First-principles data

| Compound | Symmetry | Case | Theory | Result | observed |
|---|---|---|---|---|---|
| Ga5Al2P3Sb4 | No. 160 | -1.5% biaxial strain in the (0001) plane | DFT-r2SCAN | strain normal to the (0001) plane 0.693 % | - |
| RbSrIrH6 | No. 216 | - | SevenNet-l3i5 (machine-learned potential) | longitudinal speed of sound in a polycrystal 3.161 km/s; transverse speed of sound in a polycrystal 1.427 km/s; elastic Debye temperature 199.5 K | - |
| Ta2AlC | No. 160 | on the lattice of V2AlC | DFT-PBEsol | resistivity at 300 K 7.2 μΩ cm | unstrained Ta2AlC (P63/mmc): resistivity = 23 μΩ cm (273 K) |
| NaLiTe | No. 189 | - | MACE-MPA-0 (machine-learned potential) | lowest optical phonon at the zone centre (negative if imaginary) 68.54 cm⁻¹ | - |